Computed values

Within r²SCAN+rVV10, a rearranged form of bare C54-TiSi2(001), after adsorbing 3.8 S per nm² (1.57 nm² cell) (remark: a rebuilt layer, which a real surface needn't reach) is found to have a Q_Bader (mean, before modification) of surface Ti that ends up bonded to 1 added S of 1.22 e, a mean net atomic charge (Bader) after modification, surface Ti with 1 added S neighbours of 1.25 e, an average bond length d_avg of unbroken back bonds to Si and Ti (pre-modification, surface Ti that bonds to 1 added S) of 2.645 angstrom and an average intact back-bond distance to Si and Ti on the modified surface, for surface Ti coordinated by 1 added S of 2.692 angstrom.